Bis(ethylcyclopentadienyl)ruthenium adsorbed on a full inhibitor layer of 3-hexyne (bound by hexyne → C6H9* + ½ H2; 3.4 per nm²) on bare W(110) (1.48 nm² cell) was studied in r2SCAN+rVV10, where its shortest H(molecule)–H(inhibitor) distance equals 2.18 Å, its z-position of the precursor Ru relative to the top heavy atom of the undisturbed layer equals 3.2 Å and its Q_Bader(adsorbate) equals 0.01 e.